We ran AM05 on Ga3Al2As5 (space group I-4m2) (+3% uniaxial strain along [100], other dimensions held) and found that its theoretical direct band gap is 0.662 eV. As measured, Al0.40Ga0.60As (alloy, F-43m) has a band gap of 1.92 eV (film, 296 K, band-edge photoluminescence peak energy, composition by AES).

We ran HSE06+D3 on C₅H₄F₂OS₂ (space group C2/c) (+0.5% (100) biaxial strain) and found that its theoretical direct band gap is 4.533 eV.

When C₂HgN₂Se₂ (space group C2/m) (in the unit cell of C₂HgN₂S₂) is calculated with DD-PBE0, the theoretical direct band gap is 3.707 eV.

We ran HISS on ordered NbReS₃.₅Te₀.₅ (space group Pm) (+1.5% strain applied along the [010] axis) and found that its theoretical direct band gap is 1.615 eV and its directional harmonic mean hole mass ⟨1/m_h*⟩⁻¹ is 0.942 m_0.